Simulation summary

* nitrogen-on-oxygen substitutional defect in InGaZnO4 (amorphous, 3 K/ps cooling), on the oxygen site formerly bound to gallium at 1.85 Å, zinc at 1.97 and 2.14 Å and indium at 2.21 Å: r²SCAN (remark: a learned potential made the glass; not checked against measurements, and a related check on crystals missed; one site in one model) reaction energy of filling the O vacancy (negative if favourable) (from ½N2, charge 0 when empty and -1 when filled, Fermi level at the conduction band minimum) -0.11 eV, reaction energy of filling the O vacancy (negative if favourable) (from ½N2, charge +2 when empty and -1 when filled, Fermi level at the conduction band minimum) -0.04 eV